Q: What does transition-state theory on rev-vdW-DF2//r2SCAN+rVV10 give for MoOF4 adsorbed on SiOCH, modeled as methylated amorphous SiO2 with 2.8 Si-CH3 and 1.4 OH per nm² (1.45 nm² surface unit cell, gas-phase pressure of 10 Pa) (remark: not checked against measurements; one patch of a glass that a learned potential made; the slab may have a lower form)?
A: The log10 θeq of the intact molecule at 250 °C, neglecting reactions is -7.1.